With MACE-MPA-0+D3(BJ) (machine-learned potential), we obtain for hexagonal LiIO$_{3}$ (+1% biaxial strain in the (0001) plane) an energy relative to the unstrained cell of 1.005 meV/atom and a mean in-plane stress, positive in tension of 1.216 GPa. Calculations on CoCu$_{3}$ in Cmmm (+3% uniaxial strain along [100]) with MEAM (force field) yield an energy relative to the unstrained cell of 4.557 meV/atom and a uniaxial stress, positive in tension of 3.913 GPa. Calculations on ordered Hg$_{0.5}$Zn$_{0.5}$S$_{0.75}$Te$_{0.25}$ in P3m1 (+6.75% shear strain between [1-100] and [0001]) with PET-OMAD-S (machine-learned potential) yield an energy relative to the unstrained cell of 5.991 meV/atom and a shear stress of 1.186 GPa. Calculations on cubic perovskite SrTiO$_{3}$ (+2% uniaxial strain along [001]) with PET-OMat-S (machine-learned potential) yield an energy relative to the unstrained cell of 3.722 meV/atom and a uniaxial stress, positive in tension of 4.741 GPa. With EAM (force field), we obtain for ordered W$_{0.5}$Mo$_{0.5}$ in Cmmm (-2% biaxial strain in the (001) plane) an energy relative to the unstrained cell of 21.42 meV/atom and a mean in-plane stress, positive in tension of -11.28 GPa. With PET-OMat-S (machine-learned potential), we obtain for LaScAl$_{2}$O$_{6}$ in Imm2 (+1.5% uniaxial strain along [001]) an energy relative to the unstrained cell of 2.261 meV/atom and a uniaxial stress, positive in tension of 4.540 GPa. With PET-OMAD-S (machine-learned potential), we obtain for FeB-type TiB (+0.8% biaxial strain in the (001) plane) an energy relative to the unstrained cell of 1.910 meV/atom and a mean in-plane stress, positive in tension of 3.646 GPa. With GGA-PBEsol, we obtain for GaAl2B2As5 in Imm2 (-3% uniaxial strain along [100], other dimensions held) an energy relative to the unstrained cell of 9.624 meV/atom and a uniaxial stress, positive in tension of -5.647 GPa. Calculations on MgZn$_{6}$O$_{7}$ in R3m (+1% biaxial strain in the (0001) plane) with SevenNet-0+D3(BJ) (machine-learned potential) yield an energy relative to the unstrained cell of 1.727 meV/atom and a mean in-plane stress, positive in tension of 2.265 GPa. With GGA-PBEsol, we obtain for LiNbO$_{3}$ in Pna2$_{1}$ (+1.2% biaxial strain in the (001) plane) an energy relative to the unstrained cell of 1.910 meV/atom and a mean in-plane stress, positive in tension of 2.753 GPa. Calculations on GaAl$_{2}$Sb$_{3}$ in P3m1 (-1.2% uniaxial strain along [0001]) with PET-OMAD-S (machine-learned potential) yield an energy relative to the unstrained cell of 1.159 meV/atom and a uniaxial stress, positive in tension of -1.068 GPa. Calculations on Sr$_{2}$RuNbO$_{6}$ in C2/m (-1.6% biaxial strain in the (001) plane) with MACE-MPA-0 (machine-learned potential) yield an energy relative to the unstrained cell of 4.310 meV/atom and a mean in-plane stress, positive in tension of -3.307 GPa. Calculations on Fe$_{3}$GaO$_{6}$ in R3 (+0.5% biaxial strain in the (0001) plane) with MACE-MPA-0 (machine-learned potential) yield an energy relative to the unstrained cell of 0.480 meV/atom and a mean in-plane stress, positive in tension of 1.476 GPa. Calculations on Co$_{3}$NiSi$_{8}$ in C2/m (-1% biaxial strain in the (001) plane) with MACE-MPA-0 (machine-learned potential) yield an energy relative to the unstrained cell of 2.022 meV/atom and a mean in-plane stress, positive in tension of -2.511 GPa. With SevenNet-0 (machine-learned potential), we obtain for LaYAl$_{2}$O$_{6}$ in I$\bar{4}$2m (+1.6% uniaxial strain along [100]) an energy relative to the unstrained cell of 2.042 meV/atom and a uniaxial stress, positive in tension of 3.780 GPa. With LDA, we obtain for wurtzite GaP in P6$_{3}$mc (+2% biaxial strain in the (10-10) plane, other dimensions held) an energy relative to the unstrained cell of 10.48 meV/atom and a mean in-plane stress, positive in tension of 4.103 GPa. With Tersoff (force field), we obtain for ordered Ge$_{0.6}$Si$_{0.4}$ in R$\bar{3}$m (-2.4% biaxial strain in the (0001) plane) an energy relative to the unstrained cell of 15.93 meV/atom and a mean in-plane stress, positive in tension of -5.088 GPa. With SevenNet-l3i5 (machine-learned potential), we obtain for Cu$_{4}$CoNiSn$_{2}$ in Amm2 (-1.2% uniaxial strain along [001]) an energy relative to the unstrained cell of 0.631 meV/atom and a uniaxial stress, positive in tension of -1.245 GPa. With PET-MAD-S 1.6 (machine-learned potential), we obtain for tetragonal perovskite PbTiO$_{3}$ (+1% biaxial strain in the (001) plane) (remark: doubtful: it relaxed to a cell whose proportions differ from the given one's by over 8%) an energy relative to the unstrained cell of 1.144 meV/atom and a mean in-plane stress, positive in tension of 1.393 GPa. Calculations on ordered Ge$_{1.5}$Si$_{1.5}$N$_{4}$ in P$\bar{6}$ (+2% biaxial strain in the (0001) plane) with PET-OMAD-S (machine-learned potential) yield an energy relative to the unstrained cell of 12.56 meV/atom and a mean in-plane stress, positive in tension of 8.674 GPa. Calculations on GeBi$_{2}$Te$_{4}$ in R3m (-3% biaxial strain in the (0001) plane) with r²SCAN+rVV10 yield an energy relative to the unstrained cell of 14.25 meV/atom and a mean in-plane stress, positive in tension of -2.410 GPa. Calculations on HfTi$_{5}$N$_{6}$ in C2/m (+1.6% biaxial strain in the (010) plane, other dimensions held) with GFN1-xTB (tight binding) yield an energy relative to the unstrained cell of 7.849 meV/atom and a mean in-plane stress, positive in tension of 7.590 GPa. Calculations on SrPbTi2O6 in I-42m (-1% biaxial strain in the (001) plane) with PET-OMAD-S (machine-learned potential) yield an energy relative to the unstrained cell of 2.346 meV/atom and a mean in-plane stress, positive in tension of -3.120 GPa. Calculations on ordered Hg$_{0.5}$Zn$_{0.5}$S$_{0.75}$Se$_{0.25}$ in P3m1 (+1.2% biaxial strain in the (11-20) plane) with LDA yield an energy relative to the unstrained cell of 1.761 meV/atom and a mean in-plane stress, positive in tension of 1.100 GPa.